crystal  system  method  remark  result
P-4m2 phase of Si3Ge with boron substituted for 2.08% of its germanium atoms (2.5×10²⁰ dopants per cm³)  neutral dopants arranged periodically in an ordered alloy, fixed undoped r2SCAN cell, without spin-orbit interaction  TASK on r²SCAN geometries  the same calculation in HSE06 missed its lab check  calculated bandgap shift of the undoped host with the same number of holes and a uniform compensating background 0.006 eV; hole effective mass from the plasma frequency (undoped host in jellium, same p) 0.287 m₀; bare plasma frequency ω_p of the pristine host at equal hole density in a uniform neutralising background 1.10 eV
Si3Ge (P-4m2) with Sb on 12.5% of the Ge sites (1.5×10²¹ cm⁻³)  ordered alloy, periodic array of neutral dopants, at the undoped r2SCAN lattice, no spin-orbit coupling  HSE06 on r²SCAN geometries  this method missed its lab check  calculated shift in band-gap energy when the undoped host is given as many electrons, balanced by a uniform positive background charge -0.058 eV